Within r2SCAN+U, the (111) surface of La2NiMnO6 [P21/c] (ending in 2 O over 2 O and O) is found to have a filled surface states above valence top of 0.12 eV, an empty surface states below conduction bottom of 0.35 eV and a tensile surface stress averaged over directions of 1.1 N/m.

Within r2SCAN, a (101) slab of CuNiHfSi2 [I-4m2, No. 119] (Hf termination above Ni) is found to have a work function of 3.5 eV.